First-principles data

formula; space group; case; theory; result
(0001) Au2 Ga2 Zn1 surface; P-3m1, No. 164; film 15.8 angstroms in thickness; PET-OMat-S (machine-learned potential); surface energy 0.45 J/m²
Ni1 Sc1 Sn1; F-43m, No. 216; -; PBEsol; "density of states within about 0.2 eV of the Fermi level 1.058 states/eV per atom; mean Fermi velocity 2.853 10⁵ m/s; shear modulus (Hill average) 44.81 GPa; Young's modulus (Hill average) 117.7 GPa; elastic constant C11 187.4 GPa; elastic constant C12 63.70 GPa"